Simulation summary

Within r2SCAN+rVV10, SrCa2AgN (P4/mmm) is found to have a G-modulus of 27.3 GPa, a modulus of elasticity of 69.2 GPa, a Poisson ratio (ν) of 0.27, a crystal density of 3.93 g/cm3, a bulk modulus of 49.3 GPa and a universal elastic anisotropy index of 0.34.

Within r2SCAN meta-GGA, hexagonal InAuTm (P-62m, #189) is found to have a G-modulus of 44.8 GPa, a modulus of elasticity of 117 GPa, a Poisson ratio (ν) of 0.30, a crystal density of 12.1 g/cm3, a bulk modulus of 96.7 GPa and a universal elastic anisotropy index of 1.7.

monoclinic NbTi3B4 (Pm, #6) was studied in r2SCAN meta-GGA, where its G-modulus equals 203 GPa, its modulus of elasticity equals 470 GPa, its Poisson ratio (ν) equals 0.16, its crystal density equals 5.37 g/cm3, its bulk modulus equals 228 GPa and its universal elastic anisotropy index equals 0.09.

Within r2SCAN meta-GGA, cubic CdNi4Er (F-43m, #216) is found to have a G-modulus of 71.0 GPa, a modulus of elasticity of 184 GPa, a Poisson ratio (ν) of 0.30, a crystal density of 10.3 g/cm3, a bulk modulus of 150 GPa and a universal elastic anisotropy index of 0.11.

Within r2SCAN meta-GGA, tetragonal AlPd3Sr2Ge4 (P-4m2, #115) is found to have a G-modulus of 30.9 GPa, a modulus of elasticity of 83.1 GPa, a Poisson ratio (ν) of 0.34, a crystal density of 6.77 g/cm3, a bulk modulus of 87.6 GPa and a universal elastic anisotropy index of 0.17.

monoclinic FeLaGe2O7 (P21/c, #14) was studied in r2SCAN+U, where its G-modulus equals 54.2 GPa, its modulus of elasticity equals 143 GPa, its Poisson ratio (ν) equals 0.32, its crystal density equals 5.26 g/cm3, its bulk modulus equals 133 GPa and its universal elastic anisotropy index equals 0.66.

monoclinic C2H3KN4O4 (P21/c, #14) was studied in r2SCAN+rVV10, where its G-modulus equals 11.8 GPa, its modulus of elasticity equals 30.4 GPa, its Poisson ratio (ν) equals 0.29, its crystal density equals 2.08 g/cm3, its bulk modulus equals 22.6 GPa and its universal elastic anisotropy index equals 1.3.

Ti2Nb3Cu2 (C2/m) was studied in r2SCAN meta-GGA, where its G-modulus equals 42.2 GPa, its modulus of elasticity equals 116 GPa, its Poisson ratio (ν) equals 0.37, its crystal density equals 7.46 g/cm3, its bulk modulus equals 146 GPa and its universal elastic anisotropy index equals 0.14.

DyCu2Si2 (I4/mmm) was studied in r2SCAN meta-GGA, where its G-modulus equals 80.6 GPa, its modulus of elasticity equals 200 GPa, its Poisson ratio (ν) equals 0.24, its crystal density equals 7.42 g/cm3, its bulk modulus equals 127 GPa and its universal elastic anisotropy index equals 0.16.

Within r2SCAN meta-GGA, hexagonal Rh3TbB2 (P6/mmm, #191) is found to have a G-modulus of 114 GPa, a modulus of elasticity of 292 GPa, a Poisson ratio (ν) of 0.28, a crystal density of 10.4 g/cm3, a bulk modulus of 226 GPa and a universal elastic anisotropy index of 0.26.

Within r2SCAN meta-GGA, orthorhombic Al10Ru2Y (Cmcm, #63) is found to have a G-modulus of 75.4 GPa, a modulus of elasticity of 188 GPa, a Poisson ratio (ν) of 0.25, a crystal density of 4.45 g/cm3, a bulk modulus of 124 GPa and a universal elastic anisotropy index of 0.19.

orthorhombic Ga2Mg5Sr (Immm, #71) was studied in r2SCAN meta-GGA, where its G-modulus equals 26.3 GPa, its modulus of elasticity equals 65.0 GPa, its Poisson ratio (ν) equals 0.24, its crystal density equals 3.01 g/cm3, its bulk modulus equals 41.0 GPa and its universal elastic anisotropy index equals 1.4.

Within r2SCAN meta-GGA, rhombohedral Zn16CoY2 (R3m, #160) is found to have a G-modulus of 55.9 GPa, a modulus of elasticity of 140 GPa, a Poisson ratio (ν) of 0.26, a crystal density of 7.32 g/cm3, a bulk modulus of 96.0 GPa and a universal elastic anisotropy index of 0.05.

tetragonal Au5MnMg4 (P4/mmm, #123) was studied in r2SCAN meta-GGA, where its G-modulus equals 35.0 GPa, its modulus of elasticity equals 93.8 GPa, its Poisson ratio (ν) equals 0.34, its crystal density equals 10.9 g/cm3, its bulk modulus equals 97.2 GPa and its universal elastic anisotropy index equals 2.4.

rhombohedral PtCaSr3O6 (R-3c, #167) was studied in r2SCAN meta-GGA, where its G-modulus equals 63.0 GPa, its modulus of elasticity equals 159 GPa, its Poisson ratio (ν) equals 0.26, its crystal density equals 6.27 g/cm3, its bulk modulus equals 112 GPa and its universal elastic anisotropy index equals 0.19.

Within r2SCAN meta-GGA, orthorhombic AlAu4Ti (Cmmm, #65) is found to have a G-modulus of 46.6 GPa, a modulus of elasticity of 128 GPa, a Poisson ratio (ν) of 0.37, a crystal density of 14.4 g/cm3, a bulk modulus of 163 GPa and a universal elastic anisotropy index of 2.1.

Mn2SnF6 (P-31m) was studied in r2SCAN+U, where its G-modulus equals 19.7 GPa, its modulus of elasticity equals 53.8 GPa, its Poisson ratio (ν) equals 0.36, its crystal density equals 4.20 g/cm3, its bulk modulus equals 60.9 GPa and its universal elastic anisotropy index equals 1.4.

orthorhombic GaPdCaSr (Amm2, #38) was studied in r2SCAN meta-GGA, where its G-modulus equals 16.3 GPa, its modulus of elasticity equals 42.1 GPa, its Poisson ratio (ν) equals 0.30, its crystal density equals 4.56 g/cm3, its bulk modulus equals 33.9 GPa and its universal elastic anisotropy index equals 0.39.

Within r2SCAN meta-GGA, PdIrF6 (R-3) is found to have a G-modulus of 20.1 GPa, a modulus of elasticity of 51.5 GPa, a Poisson ratio (ν) of 0.28, a crystal density of 6.50 g/cm3, a bulk modulus of 36.9 GPa and a universal elastic anisotropy index of 3.6.

Pt3Ga (P4/mbm) was studied in r2SCAN meta-GGA, where its G-modulus equals 70.1 GPa, its modulus of elasticity equals 191 GPa, its Poisson ratio (ν) equals 0.36, its crystal density equals 18.2 g/cm3, its bulk modulus equals 234 GPa and its universal elastic anisotropy index equals 0.27.

Hf5Fe4Pd (P4/mmm) was studied in r2SCAN meta-GGA, where its G-modulus equals 68.1 GPa, its modulus of elasticity equals 178 GPa, its Poisson ratio (ν) equals 0.31, its crystal density equals 12.6 g/cm3, its bulk modulus equals 153 GPa and its universal elastic anisotropy index equals 0.16.

Within r2SCAN meta-GGA, Ag3SI (R3) is found to have a G-modulus of 11.0 GPa, a modulus of elasticity of 30.6 GPa, a Poisson ratio (ν) of 0.39, a crystal density of 6.78 g/cm3, a bulk modulus of 47.0 GPa and a universal elastic anisotropy index of 0.26. Measurements on Ag3SI (β, Pm-3m) find a density of 6.86 g/cm³ (single crystal, measured density).

rhombohedral CdLaPO (R-3m, #166) was studied in r2SCAN meta-GGA, where its G-modulus equals 46.1 GPa, its modulus of elasticity equals 117 GPa, its Poisson ratio (ν) equals 0.27, its crystal density equals 6.06 g/cm3, its bulk modulus equals 85.1 GPa and its universal elastic anisotropy index equals 0.01.

Cs3InO3 (P21/c) was studied in r2SCAN+rVV10, where its G-modulus equals 11.8 GPa, its modulus of elasticity equals 32.0 GPa, its Poisson ratio (ν) equals 0.35, its crystal density equals 5.43 g/cm3, its bulk modulus equals 34.6 GPa and its universal elastic anisotropy index equals 0.87.

Within r2SCAN+U, Na7Fe3O8 (P-1) is found to have a G-modulus of 28.4 GPa, a modulus of elasticity of 73.4 GPa, a Poisson ratio (ν) of 0.29, a crystal density of 3.13 g/cm3, a bulk modulus of 57.9 GPa and a universal elastic anisotropy index of 0.59.

Ca2In2O5 (Pnma) was studied in r2SCAN meta-GGA, where its G-modulus equals 46.4 GPa, its modulus of elasticity equals 122 GPa, its Poisson ratio (ν) equals 0.31, its crystal density equals 5.07 g/cm3, its bulk modulus equals 106 GPa and its universal elastic anisotropy index equals 0.16.

Within r2SCAN+rVV10, tetragonal NiCuTe2 (P-4m2, #115) is found to have a G-modulus of 18.3 GPa, a modulus of elasticity of 47.7 GPa, a Poisson ratio (ν) of 0.30, a crystal density of 7.29 g/cm3, a bulk modulus of 38.6 GPa and a universal elastic anisotropy index of 0.32.

tetragonal Pt5TaMg4 (P4/mmm, #123) was studied in r2SCAN meta-GGA, where its G-modulus equals 72.6 GPa, its modulus of elasticity equals 188 GPa, its Poisson ratio (ν) equals 0.29, its crystal density equals 13.3 g/cm3, its bulk modulus equals 151 GPa and its universal elastic anisotropy index equals 0.72.

Within r2SCAN+rVV10, orthorhombic ZnMg2BaSe4 (Cmcm, #63) is found to have a G-modulus of 25.9 GPa, a modulus of elasticity of 67.2 GPa, a Poisson ratio (ν) of 0.29, a crystal density of 4.90 g/cm3, a bulk modulus of 53.9 GPa and a universal elastic anisotropy index of 1.1.

orthorhombic Ga6Mn2Sc3 (Pnma, #62) was studied in r2SCAN meta-GGA, where its G-modulus equals 55.0 GPa, its modulus of elasticity equals 136 GPa, its Poisson ratio (ν) equals 0.24, its crystal density equals 5.96 g/cm3, its bulk modulus equals 86.1 GPa and its universal elastic anisotropy index equals 0.14.

hexagonal MnTiSi (P-62m, #189) was studied in r2SCAN meta-GGA, where its G-modulus equals 88.8 GPa, its modulus of elasticity equals 215 GPa, its Poisson ratio (ν) equals 0.21, its crystal density equals 5.08 g/cm3, its bulk modulus equals 124 GPa and its universal elastic anisotropy index equals 0.56.

Within r2SCAN+rVV10, Sn2SbSe (P4mm) is found to have a G-modulus of 16.6 GPa, a modulus of elasticity of 44.3 GPa, a Poisson ratio (ν) of 0.34, a crystal density of 6.45 g/cm3, a bulk modulus of 43.3 GPa and a universal elastic anisotropy index of 12.